DFT results

Within r2SCAN, an In atom (bonded to 6 O; 3.99 Å from the defect) at an O vacancy (charge 0; the missing O was bonded to 1 Ga and 2 Zn; nearest metals Ga at 1.6 Å, Zn at 1.7 Å, Zn at 2.1 Å, Zn at 2.9 Å and Ga at 3.0 Å) in reduced-density amorphous InGaZnO4 (ρ = 5.24 g cm⁻³) (remark: such values missed their lab check, which had only other elements; a learned potential made the glass; includes a lasting rearrangement of the glass) is found to have a C_Q(¹¹⁵In) of 314 MHz and a ηQ of 0.83.